crystal, symmetry, theory, result
monoclinic As1 Sc5 Se5, C2/m, r2SCAN+rVV10, "minimum plasma energy ħω_p over all directions 2.97 eV; maximum directional plasma frequency ω_p,max 3.73 eV; ω_p,a 2.99 eV; b-axis plasma frequency 3.73 eV; Drude plasma frequency for E ∥ c 3.47 eV; rms group velocity of electrons at the Fermi energy 5.45 10⁵ m/s"
orthorhombic hafnium aluminum nitride Hf3AlN, Cmcm, r2SCAN+rVV10, "minimum plasma energy ħω_p over all directions 1.90 eV; maximum directional plasma frequency ω_p,max 5.66 eV; ω_p,a 5.66 eV; b-axis plasma frequency 1.90 eV; Drude plasma frequency for E ∥ c 3.38 eV; rms group velocity of electrons at the Fermi energy 4.65 10⁵ m/s"
rhombohedral indium bismuth telluride In2BiTe, R-3m, r2SCAN+rVV10, "minimum plasma energy ħω_p over all directions 5.85 eV; maximum directional plasma frequency ω_p,max 5.86 eV; ω_p,a 5.86 eV; b-axis plasma frequency 5.86 eV; Drude plasma frequency for E ∥ c 5.85 eV; rms group velocity of electrons at the Fermi energy 10.45 10⁵ m/s"
rhombohedral C3 Hf2 O1 Zr2, R-3m, r2SCAN meta-GGA, "minimum plasma energy ħω_p over all directions 4.36 eV; maximum directional plasma frequency ω_p,max 4.84 eV; ω_p,a 4.36 eV; b-axis plasma frequency 4.36 eV; Drude plasma frequency for E ∥ c 4.84 eV; rms group velocity of electrons at the Fermi energy 5.63 10⁵ m/s"
Ti4ZnN2, Cmcm, r2SCAN meta-GGA, "minimum plasma energy ħω_p over all directions 1.96 eV; maximum directional plasma frequency ω_p,max 3.95 eV; ω_p,a 3.95 eV; b-axis plasma frequency 1.96 eV; Drude plasma frequency for E ∥ c 2.81 eV; rms group velocity of electrons at the Fermi energy 3.56 10⁵ m/s"
TaNiAs, Pnma, r2SCAN+rVV10, "minimum plasma energy ħω_p over all directions 2.14 eV; maximum directional plasma frequency ω_p,max 2.38 eV; ω_p,a 2.38 eV; b-axis plasma frequency 2.14 eV; Drude plasma frequency for E ∥ c 2.20 eV; rms group velocity of electrons at the Fermi energy 5.00 10⁵ m/s"
tetragonal Mn-Pd-Au compound MnPd4Au4, I4/mmm, r2SCAN meta-GGA, "minimum plasma energy ħω_p over all directions 6.25 eV; maximum directional plasma frequency ω_p,max 6.38 eV; ω_p,a 6.38 eV; b-axis plasma frequency 6.38 eV; Drude plasma frequency for E ∥ c 6.25 eV; rms group velocity of electrons at the Fermi energy 8.76 10⁵ m/s"
orthorhombic La-Pt-Bi compound La4Pt2Bi, Cmcm, r2SCAN+rVV10, "minimum plasma energy ħω_p over all directions 1.77 eV; maximum directional plasma frequency ω_p,max 2.38 eV; ω_p,a 2.18 eV; b-axis plasma frequency 1.77 eV; Drude plasma frequency for E ∥ c 2.38 eV; rms group velocity of electrons at the Fermi energy 2.91 10⁵ m/s"
monoclinic sodium tin sulfide Na3Sn4S8, P2/m, r2SCAN+rVV10, minimum plasma energy ħω_p over all directions 0.64 eV; ρλ 70.8 10⁻¹⁶ Ω m²; ρλ along the worst axis 375.5 10⁻¹⁶ Ω m²
tetragonal barium bismuth oxide Ba6Bi3O2, I4/mmm, r2SCAN+rVV10, "minimum plasma energy ħω_p over all directions 0.30 eV; maximum directional plasma frequency ω_p,max 1.92 eV; ω_p,a 1.92 eV; b-axis plasma frequency 1.92 eV; Drude plasma frequency for E ∥ c 0.30 eV; rms group velocity of electrons at the Fermi energy 2.45 10⁵ m/s"
anti-CdI2-type Ta2C, -, r2SCAN meta-GGA, "minimum plasma energy ħω_p over all directions 3.74 eV; maximum directional plasma frequency ω_p,max 4.13 eV; ω_p,a 3.74 eV; b-axis plasma frequency 3.74 eV; Drude plasma frequency for E ∥ c 4.13 eV; rms group velocity of electrons at the Fermi energy 6.19 10⁵ m/s"
Fe3GaGe2, P6/mmm, r2SCAN meta-GGA, "minimum plasma energy ħω_p over all directions 2.25 eV; maximum directional plasma frequency ω_p,max 3.07 eV; ω_p,a 2.25 eV; b-axis plasma frequency 2.25 eV; Drude plasma frequency for E ∥ c 3.07 eV; rms group velocity of electrons at the Fermi energy 3.46 10⁵ m/s"
tetragonal strontium zinc silicide Sr2Zn5Si3, P4mm, r2SCAN meta-GGA, "minimum plasma energy ħω_p over all directions 2.12 eV; maximum directional plasma frequency ω_p,max 4.70 eV; ω_p,a 4.70 eV; b-axis plasma frequency 4.70 eV; Drude plasma frequency for E ∥ c 2.12 eV; rms group velocity of electrons at the Fermi energy 6.92 10⁵ m/s"
rhombohedral niobium tungsten carbide NbW2C2, R-3m, r2SCAN meta-GGA, "minimum plasma energy ħω_p over all directions 5.02 eV; maximum directional plasma frequency ω_p,max 6.27 eV; ω_p,a 6.27 eV; b-axis plasma frequency 6.27 eV; Drude plasma frequency for E ∥ c 5.02 eV; rms group velocity of electrons at the Fermi energy 6.45 10⁵ m/s"
monoclinic Fe-Co compound FeCo6, C2/m, r2SCAN meta-GGA, "minimum plasma energy ħω_p over all directions 7.39 eV; maximum directional plasma frequency ω_p,max 7.56 eV; ω_p,a 7.56 eV; b-axis plasma frequency 7.39 eV; Drude plasma frequency for E ∥ c 7.44 eV; rms group velocity of electrons at the Fermi energy 5.23 10⁵ m/s"
orthorhombic Nd-Zn compound Nd6Zn5, Immm, r2SCAN meta-GGA, "minimum plasma energy ħω_p over all directions 2.78 eV; maximum directional plasma frequency ω_p,max 3.00 eV; ω_p,a 3.00 eV; b-axis plasma frequency 2.93 eV; Drude plasma frequency for E ∥ c 2.78 eV; rms group velocity of electrons at the Fermi energy 2.93 10⁵ m/s"